{"compound": "α-cristobalite SiO2(101) with 4.9 single silanols per nm²", "system": "reaction O-BCl2* + H2O + H2O → O-BCl(OH)* + HCl + H2O (co-reactant's ligand exchange; following O-H* + BCl3 → O-BCl2* + HCl; the grafted B is bonded to one O of the surface), 1.63 nm² cell", "method": "r²SCAN+rVV10", "length of the newly formed B-O bond in the product [Å]": 1.36}